{"compound": "Li2CaMgF6", "space_group": "R-3", "method": "r2SCAN", "formation enthalpy [eV atom⁻¹]": -3.65}
{"compound": "cubic Sr2IrVO6", "space_group": "Fm-3m", "method": "r2SCAN", "density ρ [g cm⁻³]": 7.28, "formation energy with respect to competing phases [meV per atom]": 110, "atomization energy per atom [eV atom⁻¹]": 5.70}
{"compound": "Cs2TiS3", "space_group": "Cmcm", "method": "HSEsol", "calculated energy band gap [eV]": 2.18}
{"compound": "triclinic CoZrI5F", "space_group": "P1", "method": "r²SCAN+U", "formation enthalpy [eV atom⁻¹]": -1.18}
{"compound": "ScCoBe", "space_group": "Cmcm", "method": "r2SCAN", "atomic volume [Å³ per atom]": 13.1}
{"compound": "tetragonal Al2HfO4Cl2", "space_group": "I4/mmm", "method": "r2SCAN", "calculated energy band gap [eV]": 2.36}
{"compound": "Ba3Co2Si2F4", "space_group": "I4/mmm", "method": "r2SCAN", "density ρ [g cm⁻³]": 5.08, "formation energy with respect to competing phases [meV per atom]": 63, "atomization energy per atom [eV atom⁻¹]": 5.00, "DOS at E_F [per eV per atom]": 0.21}
{"compound": "trigonal Ba3Fe2TeO9", "space_group": "P-3m1", "method": "r²SCAN+U", "calculated energy band gap [eV]": 2.76}
{"compound": "triclinic TiPO3F3", "space_group": "P-1", "method": "r²SCAN+rVV10", "density ρ [g cm⁻³]": 2.95, "formation energy with respect to competing phases [meV per atom]": 23, "atomization energy per atom [eV atom⁻¹]": 5.52}
{"compound": "hexagonal Ca6LaCu3", "space_group": "P63mc", "method": "PBE", "calculated energy band gap [eV]": 0.00}
{"compound": "beta-PrZnPO", "space_group": "R-3m", "method": "PBE", "remark": "4f levels left out", "calculated minimum direct band gap [eV]": 1.14}
{"compound": "rhombohedral K4Pb3O8", "space_group": "R-3m", "method": "r2SCAN", "first-stage gravimetric O2 release capacity [%]": 1.3}
{"compound": "CsCaYCl6", "space_group": "P-31c", "method": "PBE", "formation enthalpy [eV atom⁻¹]": -2.37}
{"compound": "cubic Co2ReSn", "space_group": "Fm-3m", "method": "r2SCAN", "formation enthalpy [eV atom⁻¹]": 0.28}
{"compound": "hexagonal LiTh2Co3", "space_group": "P63/mmc", "system": "NSP calculation", "method": "r2SCAN", "formation enthalpy [eV atom⁻¹]": 0.14}
{"compound": "CuNiS6", "space_group": "P2/m", "method": "r²SCAN+rVV10", "atomic volume [Å³ per atom]": 16.9}